Compound  Space group  Method  Remark  Electron effective mass [electron masses]
C4H10Se  P1  HSE06+D3  -  1.04
H8TiP2F6  P-3m1  r²SCAN+D3(BJ)  doubtful  6.55
Rb2CdGeTe4  I-42m  DFT-r2SCAN  -  0.38
ZrS2Br2  C2/m  rev-vdW-DF2  doubtful  1.59